compound, symmetry, functional, result
Sc2NiPdC, "P4/mmm, No. 123", r²SCAN, number of electrons in occupied 2p states per C atom 3.6; band center ε_2p − E_F of occupied C states -3.71 eV
Nb2Co5ZnB2, P4/mbm, r²SCAN, number of electrons in occupied 4d states per Nb atom 4.3; band center ε_4d − E_F of occupied Nb states -2.97 eV; number of electrons in occupied 3d states per Co atom 7.8; band center ε_3d − E_F of occupied Co states -2.34 eV; number of electrons in occupied 3d states per Zn atom 9.9; band center ε_3d − E_F of occupied Zn states -7.15 eV
BaH2Te2O8, "P21/c, No. 14", r²SCAN, number of electrons in occupied 5p states per Ba atom 5.9; occupied Ba 5p band center relative to the valence band maximum -9.82 eV; number of electrons in occupied 1s states per H atom 0.3; occupied H 1s band center relative to the valence band maximum -6.09 eV; number of electrons in occupied 5s states per Te atom 0.7; occupied Te 5s band center relative to the valence band maximum -9.62 eV
C3H11IN2, "P21/c, No. 14", r²SCAN+rVV10, number of electrons in occupied 2p states per C atom 3.0; occupied C 2p band center relative to the valence band maximum -5.27 eV; number of electrons in occupied 1s states per H atom 0.6; occupied H 1s band center relative to the valence band maximum -6.11 eV; number of electrons in occupied 2p states per N atom 4.1; occupied N 2p band center relative to the valence band maximum -6.25 eV
SrMg3Zn, "P21/m, No. 11", r²SCAN, number of electrons in occupied 3d states per Zn atom 10; band center ε_3d − E_F of occupied Zn states -7.36 eV
Tl2Ni3F8, "C2/m, No. 12", r²SCAN+U, number of electrons in occupied 2p states per F atom 5.7; occupied F 2p band center relative to the valence band maximum -3.40 eV
SrPdS2, "Cmcm, No. 63", r²SCAN, number of electrons in occupied 4d states per Pd atom 8.9; occupied Pd 4d band center relative to the valence band maximum -2.76 eV; number of electrons in occupied 3p states per S atom 4.9; occupied S 3p band center relative to the valence band maximum -2.91 eV
Ca3Ni2P3, "Cmcm, No. 63", r²SCAN, number of electrons in occupied 3d states per Ni atom 8.9; band center ε_3d − E_F of occupied Ni states -2.07 eV; number of electrons in occupied 3p states per P atom 4.4; band center ε_3p − E_F of occupied P states -3.24 eV
Gd6IrO12, "R-3, No. 148", r²SCAN, number of electrons in occupied 5d states per Gd atom 1.2; occupied Gd 5d band center relative to the valence band maximum -2.50 eV; number of electrons in occupied 4f states per Gd atom 7.1; occupied Gd 4f band center relative to the valence band maximum -2.23 eV; number of electrons in occupied 5d states per Ir atom 6.0; occupied Ir 5d band center relative to the valence band maximum -4.76 eV
SrNiPdGe2, "I-4m2, No. 119", r²SCAN, number of electrons in occupied 4p states per Ge atom 3.2; band center ε_4p − E_F of occupied Ge states -3.06 eV
Bi2OF4, "C2/c, No. 15", r²SCAN, number of electrons in occupied 2p states per F atom 5.6; occupied F 2p band center relative to the valence band maximum -2.83 eV
CaHfCu2, P4/mmm, r²SCAN, number of electrons in occupied 5d states per Hf atom 3.4; band center ε_5d − E_F of occupied Hf states -2.40 eV; number of electrons in occupied 3d states per Cu atom 9.7; band center ε_3d − E_F of occupied Cu states -3.45 eV
Ca8Ir2Ag, "Cm, No. 8", r²SCAN, number of electrons in occupied 5d states per Ir atom 8.9; band center ε_5d − E_F of occupied Ir states -1.95 eV; number of electrons in occupied 4d states per Ag atom 9.9; band center ε_4d − E_F of occupied Ag states -4.78 eV
Ge(SeO3)2, "P21/c, No. 14", r²SCAN, number of electrons in occupied 2p states per O atom 4.9; occupied O 2p band center relative to the valence band maximum -2.51 eV
BaMgGaSn2, "I-4m2, No. 119", r²SCAN, number of electrons in occupied 5s states per Sn atom 1.5; band center ε_5s − E_F of occupied Sn states -7.35 eV; number of electrons in occupied 5p states per Sn atom 3.4; band center ε_5p − E_F of occupied Sn states -2.50 eV
Y2PtGa2, "C2/m, No. 12", r²SCAN, number of electrons in occupied 4d states per Y atom 1.9; band center ε_4d − E_F of occupied Y states -2.14 eV; number of electrons in occupied 5d states per Pt atom 8.9; band center ε_5d − E_F of occupied Pt states -3.54 eV; number of electrons in occupied 4s states per Ga atom 1.2; band center ε_4s − E_F of occupied Ga states -6.43 eV
ErCuAs2, P4/nmm, r²SCAN, number of electrons in occupied 5d states per Er atom 2.2; number of electrons in occupied 3d states per Cu atom 9.7; band center ε_3d − E_F of occupied Cu states -3.05 eV; number of electrons in occupied 4s states per As atom 1.6; band center ε_4s − E_F of occupied As states -11.14 eV; number of electrons in occupied 4p states per As atom 3.7
LiSr3In2, "P-3m1, No. 164", r²SCAN, number of electrons in occupied 5s states per In atom 1.7; band center ε_5s − E_F of occupied In states -5.05 eV; number of electrons in occupied 5p states per In atom 3.1; band center ε_5p − E_F of occupied In states -0.98 eV
ZrCu6In6, Immm, r²SCAN, number of electrons in occupied 4d states per Zr atom 3.3; band center ε_4d − E_F of occupied Zr states -1.84 eV; number of electrons in occupied 3d states per Cu atom 9.7; band center ε_3d − E_F of occupied Cu states -3.40 eV; number of electrons in occupied 5s states per In atom 1.2; band center ε_5s − E_F of occupied In states -6.10 eV
SrMgZn2Ga, "I4mm, No. 107", r²SCAN, number of electrons in occupied 3d states per Zn atom 10; band center ε_3d − E_F of occupied Zn states -7.34 eV; number of electrons in occupied 4s states per Ga atom 1.6; band center ε_4s − E_F of occupied Ga states -6.25 eV; number of electrons in occupied 4p states per Ga atom 3.6; band center ε_4p − E_F of occupied Ga states -2.12 eV
PdPt7Bi2P2, "I4/mmm, No. 139", r²SCAN, number of electrons in occupied 6p states per Bi atom 3.0; band center ε_6p − E_F of occupied Bi states -3.52 eV; number of electrons in occupied 3p states per P atom 3.4; band center ε_3p − E_F of occupied P states -5.25 eV
AcBi2O4Br, "P4/mmm, No. 123", r²SCAN, number of electrons in occupied 6s states per Bi atom 1.7; occupied Bi 6s band center relative to the valence band maximum -8.26 eV; number of electrons in occupied 6p states per Bi atom 1.4; occupied Bi 6p band center relative to the valence band maximum -3.13 eV; number of electrons in occupied 6d states per Ac atom 1.0; occupied Ac 6d band center relative to the valence band maximum -2.51 eV
CaAgTi(PO4)3, "R3c, No. 161", r²SCAN, number of electrons in occupied 4d states per Ag atom 9.0; occupied Ag 4d band center relative to the valence band maximum -3.78 eV; number of electrons in occupied 3d states per Ti atom 1.9; occupied Ti 3d band center relative to the valence band maximum -4.55 eV; number of electrons in occupied 3p states per P atom 1.0; occupied P 3p band center relative to the valence band maximum -5.59 eV
Pm6NiSi2S14, "P3, No. 143", r²SCAN, number of electrons in occupied 5d states per Pm atom 1.8; number of electrons in occupied 3d states per Ni atom 8.5; occupied Ni 3d band center relative to the valence band maximum -2.12 eV; number of electrons in occupied 3p states per Si atom 2.2; number of electrons in occupied 3p states per S atom 4.7; occupied S 3p band center relative to the valence band maximum -2.41 eV
CoRh4ZnGa2, P4/mmm, r²SCAN, number of electrons in occupied 4s states per Ga atom 1.2; band center ε_4s − E_F of occupied Ga states -7.46 eV; number of electrons in occupied 4p states per Ga atom 2.3; band center ε_4p − E_F of occupied Ga states -4.05 eV
La2RuZn, P21/m, r²SCAN, number of electrons in occupied 3d states per Zn atom 9.9; band center ε_3d − E_F of occupied Zn states -7.30 eV
Y3Ir4Ge13, "Pm-3n, No. 223", r²SCAN, number of electrons in occupied 4p states per Ge atom 2.6; band center ε_4p − E_F of occupied Ge states -3.77 eV
ZrTi6Pb4, R-3m, r²SCAN, number of electrons in occupied 6p states per Pb atom 3.1; band center ε_6p − E_F of occupied Pb states -2.85 eV
Er2Al3Ge4, Cmce, r²SCAN, number of electrons in occupied 4p states per Ge atom 3.0; band center ε_4p − E_F of occupied Ge states -3.63 eV
TiCoCuSn, "F-43m, No. 216", r²SCAN, number of electrons in occupied 5s states per Sn atom 1.3; occupied Sn 5s band center relative to the valence band maximum -8.98 eV; number of electrons in occupied 5p states per Sn atom 3.4; occupied Sn 5p band center relative to the valence band maximum -4.14 eV
Ba2CdUO6, "Fm-3m, No. 225", r²SCAN, number of electrons in occupied 5f states per U atom 2.5; occupied U 5f band center relative to the valence band maximum -2.10 eV; number of electrons in occupied 2p states per O atom 4.9; occupied O 2p band center relative to the valence band maximum -2.18 eV
Ag5VO4F2, "Amm2, No. 38", r²SCAN, number of electrons in occupied 2p states per F atom 5.7; occupied F 2p band center relative to the valence band maximum -3.92 eV